## gas-phase ion-pair formation e⁻ + BCl(NEt2) → B(NEt2)⁺ + Cl⁻ + e⁻
CCSD(T)//ωB97X-D3(BJ) results
remark: not checked against measurements
thermochemical threshold energy at 0 K: 8.19 eV

## hydrogenated amorphous silicon carbide (SiC:H) with 42% H (modelled as Si40C44H60), reaction Si-H + HF → Si-F + H2 of one molecule with one Si-H bond, at one 1.49 Å bond picked for a low transition state, with the attacked Si bonded to H at 1.49, C at 1.86, C at 1.90 and C at 1.92 Å, and the leaving H to 1 Si, in the product
r²SCAN+rVV10 results
remark: the glass is a bond-switching model
Bader charge of the attacked Si: 2.91 e
Bader charge of the molecule's F: -0.87 e

## amorphous In-Ga-Zn-O (In:Ga:Zn = 1:3:6), Zn atom (bonded to 4 O; 3.77 Å from the defect) at an O vacancy holding one H (charge -1; as H on metal; the missing O was bonded to 1 In, 2 Ga and 1 Zn; nearest metals Ga at 1.7 Å, Ga at 1.7 Å, Zn at 1.9 Å, In at 2.6 Å and Ga at 3.2 Å)
HSE06 on r²SCAN geometries results
remark: such values missed their lab check; a learned potential made the glass; metals trap two of the electrons, and in HSE06 such forms are almost never as stable as charge +1
quadrupole coupling C_Q of ⁶⁷Zn: 20.2 MHz

## the reaction TaBr5* → TaBr4* + Br* on Al-terminated Al3Ta(110)
RPBE//rev-vdW-DF2 results
remark: the program warned about an electronic state
activation barrier from the adsorbed reactant: 0.19 eV
energy of the transition state relative to the gas-phase reactant: -0.73 eV

## clean CoSi2(111) with the surface stacking sequence Si/Co/Si, C atom (bonded to 2 H and 2 C; one of 2 alike) of intact adsorbed BuSH, coverage 0.91 × 10¹⁴ cm⁻²
r²SCAN on r²SCAN+rVV10 geometries results
Bader charge of C (ground state): 0.12 e
range of the initial-state C 1s shifts over the like atoms (highest less lowest): 0.35 eV

## reaction W((CH3)3CN)2(N(CH3)2)2* + O* → W(CH3C(CH2)(CH3)N)((CH3)3CN)(N(CH3)2)2* + OH* on W(110)
harmonic transition-state theory on r²SCAN+rVV10//rev-vdW-DF2 results
remark: the same calculation in rev-vdW-DF2 missed its lab check on barriers
log10 of the forward rate constant in s⁻¹ (200 °C, per site at unit coverages): -2.4
log10 of the forward rate constant in s⁻¹ (300 °C, per site at unit coverages): 0.2
log10 of the forward rate constant in s⁻¹ (400 °C, per site at unit coverages): 2.0
log10 of the backward rate constant in s⁻¹ (300 °C, per site at unit coverages): 5.3

## C in P6_3/mmc, layered graphitic form, fully relaxed tensile deformation in the [0001] direction
rev-vdW-DF2 results
true tensile stress (at 1% tensile strain): 0.37 GPa
true tensile stress (at 2.5% tensile strain): 0.82 GPa
true tensile stress (at 5% tensile strain): 1.40 GPa
true tensile stress (at 7.5% tensile strain): 1.79 GPa
true tensile stress (at 10% tensile strain): 2.03 GPa
true tensile stress (at 12.5% tensile strain): 2.16 GPa

## an extra Ru atom in amorphous SiOCN with 11% H, charge +2, mean over cells' lowest sites
r²SCAN results
remark: the glass is a bond-switching model
Bader charge of Ru: 0.87 e
net spin moment: 1.3 μB

## amorphous SiO2 with 4.1×10¹⁴ OH/cm², bis(ethylbenzene)molybdenum adsorbed on a full inhibitor layer of trimethoxy(propyl)silane (bound by Si(nPr)(OMe)3 + H* → SiC5H13O2* + CH4O; 2.8 per nm²), less one molecule per cell,, slab cell with a surface area of 1.45 nm²
r²SCAN+rVV10 results
remark: one patch of a glass that a learned potential made; the slab has a lower form
shortest distance from the molecule's H to the surface's O: 2.36 Å
height of the precursor's Mo above the undisturbed layer's top heavy atom: 1.2 Å
net Bader charge of the adsorbed molecule: 0.03 e

## SiBr4 adsorbed on OH-terminated amorphous Al2O3 (7.2 OH nm⁻²), adsorbed without dissociation, 0.90/nm²
HSE06-D3//r²SCAN+rVV10 results
remark: not checked against measurements; one small patch, and a learned potential made the glass; the surface is metastable, as it has a lower form; at best metastable, as a reacted form is lower in r2SCAN+rVV10
adsorption energy (negative if bound): -1.15 eV

## Ru(0001) slab with an ordered (2×2) overlayer of O adatoms in threefold hcp positions (¼ monolayer), I atom (bonded to Si, and to Ru of the surface) of intact adsorbed SiH2I2, coverage 0.99 × 10¹⁴ cm⁻²
PBEsol ΔSCF on r²SCAN+rVV10 geometries results
remark: not checked against measurements; at best metastable, as a reacted form is lower
core-level I 3d5/2 binding-energy shift (relative to I bonded to Si in gaseous SiH2I2, after adding the adsorbate-free surface's work function): -1.92 eV

## gaseous BCl3(PMe3), name: trichloro(trimethylphosphine)boron
ωB97M-V//ωB97X-D3(BJ) results
remark: the ion is at best metastable
B 2p share of the extra electron's orbital in the fragmented anion: 38 %
Cl 3p share of the extra electron's orbital in the fragmented anion: 27 %
B 2s share of the extra electron's orbital in the fragmented anion: 18 %
share of the extra electron's orbital in the fragmented anion that lies outside the free atoms' occupied shells: 16 %
root-mean-square radius of the extra electron's orbital in the fragmented anion: 1.8 Å

## equilibrium C3H5O3⁻(aq) ⇌ C3H4O3²⁻(aq) + H⁺(aq), ligand, in any protonation state: L-lactate
ωB97M-V/SMD//B3LYP-D4 with no outer waters and a literature proton hydration energy results
remark: this method missed its lab check; the method's mean absolute error on like measurements is 3.0 log units
pKa at 25 °C: 26.0
standard Gibbs energy of reaction at 25 °C: 148.5 kJ/mol

## decomposition step of surface-bound cyclic C(CH2CH3)CH2CH2CHCHCH to cyclic C(CH2CH3)CH2CHCHCHCH plus adsorbed H on Mo(321)
RPBE//rev-vdW-DF2 results
remark: not checked against measurements
reaction energy (each species adsorbed separately): -0.54 eV

## clean (100)-oriented TiN surface, reaction Et2S → C4H9S* + H* (by C-H scission, on the surface's metal atoms; Et2S = diethyl sulfide), slab cell with a surface area of 1.16 nm²
r²SCAN+rVV10 results
Bader charge of the reacting C atom at the transition state: -0.30 e
Bader charge of the reacting H atom at the transition state: -0.20 e

## reconstructed hydroxylated (0001) surface of hexagonal La2O3 with 2.5 of its OH groups per nm² replaced by bromine, A = 1.20 nm² per surface cell
r²SCAN+rVV10 results
remark: a rebuilt layer, which a real surface needn't reach
mean Bader charge before the modification (surface La bonded to 1 Br of the added atoms): 2.15 e
mean Bader charge after the modification (surface La bonded to 1 Br of the added atoms): 2.13 e
mean length of the intact back bonds to O before the modification (surface La bonded to 1 Br of the added atoms): 2.519 Å
mean length of the intact back bonds to O after the modification (surface La bonded to 1 Br of the added atoms): 2.500 Å

## a-Si3N4 with 4.3 NH2/nm² and 4.3 NH/nm², reaction N-H* + Ru(tmm)(CO)3 → N-Ru(CO)3(tmm·H)* (Ru(tmm)(CO)3 = tricarbonyl(trimethylenemethane)ruthenium) at a full inhibitor layer of butylamine (bound by BuNH2 → C4H11N*; 1.7 per nm²), slab cell with a surface area of 1.16 nm²
optB88-vdW//r²SCAN+rVV10 results
remark: not checked against measurements; a higher saddle may lie on the way; an unconfirmed saddle; its edge-sharing tetrahedra may be unusually reactive; one patch of a glass that a learned potential made; the slab has a lower form
transition-state energy (relative to the separated reactants): 0.26 eV
activation barrier (from the adsorbed state): 1.24 eV
shift of the transition-state energy by the inhibitor (inhibited less uninhibited surface, each at its best site): 0.13 eV

## amorphous InGaZnO4, Ga atom (bonded to 4 O; 2.89 Å from the defect) at interstitial H (charge -1; as a hydroxyl; nearest metals Ga at 2.4 Å, Ga at 2.5 Å, Zn at 2.8 Å, Ga at 2.9 Å and Ga at 3.1 Å)
LAK on r²SCAN geometries results
remark: such values missed their lab check; a learned potential made the glass; metals trap two of the electrons, and in HSE06 such forms are almost never as stable as charge +1
quadrupole coupling C_Q of ⁷¹Ga: 15.5 MHz

## scission of the germanium–oxygen bond in Ge(OH)3-OSiH3 (a molecular model for the oxide of SiGe) by NH3 in water, associative pathway, 3 additional explicit waters, etchant concentration 1 mol/L
ωB97M-V/SMD//B3LYP-D4 results
remark: this method missed its lab check
gas-phase electronic part of the Gibbs energy barrier at 25 °C: -57.5 kJ/mol
continuum solvation part of the Gibbs energy barrier at 25 °C: 42.8 kJ/mol
zero-point part of the Gibbs energy barrier at 25 °C: 11.0 kJ/mol
thermal enthalpy part of the Gibbs energy barrier at 25 °C: -9.9 kJ/mol
entropic (-TΔS) part of the Gibbs energy barrier at 25 °C: 79.6 kJ/mol

## the reaction CH3N(C)CH2CNCH2* → CH3N(C)CH2CNCH* + H* on Ni(111)
harmonic transition-state theory on optB88-vdW//rev-vdW-DF2 results
remark: the same calculation in rev-vdW-DF2 missed its lab check on barriers
log10 of the forward rate constant in s⁻¹ (200 °C): 8.3
log10 of the forward rate constant in s⁻¹ (300 °C): 9.2
log10 of the forward rate constant in s⁻¹ (400 °C): 9.9
log10 of the backward rate constant in s⁻¹ (300 °C, per site at unit coverages): 7.7

## a free-standing (-101) film of 8 cation layers cut from monoclinic (P21/c) Hf0.5Zr0.5O2, Hf and Zr in alternate planes, with 1 HF taken up on each face per 35 Å² cell
r²SCAN+rVV10 results
remark: not checked against measurements
surface stress along the cell's 5.21 Å edge (positive if tensile): 0.34 N/m
surface stress perpendicular to the cell's 5.21 Å edge (positive if tensile): 2.27 N/m
magnitude of the shear surface stress along the cell's 5.21 Å edge: 0.01 N/m

## O on Sb's site in free-standing monolayer antimonene (buckled honeycomb)
HSE06 results
remark: such sites, shapes and spins missed their lab check
net spin moment (charge +1): 0.0 μB
distance from the O atom to its nearest neighbour, Sb (charge +1): 2.18 Å
Bader charge of the O atom (charge +1): -1.24 e
net spin moment (charge 0): 1 μB
distance from the O atom to its nearest neighbour, Sb (charge 0): 2.01 Å
Bader charge of the O atom (charge 0): -1.25 e

## AlN (10-10) surface, NH2:Al = 1:1 and H:N = 1:1 in the top layer, NH2 on Al and H on N, reaction N-AlMe(OiPr)* + NH3 + NH3 → N-Al(NH2)(OiPr)* + CH4 + NH3 (co-reactant's ligand exchange; following N-H* + AlMe2(OiPr) → N-AlMe(OiPr)* + CH4; the grafted Al is bonded to one N and one NH2 of the surface), lateral cell area of 0.93 nm²
r²SCAN+rVV10 results
remark: the saddle covers only a later part of the step
zero-point correction to the activation barrier (from the adsorbed state): -0.12 eV
zero-point correction to the transition-state energy (relative to the separated reactants): 0.04 eV

## Pt2Si in I4/mmm, Si on Pt's site
r²SCAN + dilute-defect thermodynamics with r²SCAN vibrations results
remark: not checked against measurements
log10 of the equilibrium concentration per lattice site at 400 °C (stoichiometric crystal): -20.7
log10 of the equilibrium concentration per lattice site at 400 °C (0.2 at.% excess Pt): -30.9
log10 of the equilibrium concentration per lattice site at 400 °C (0.2 at.% excess Si): -2.8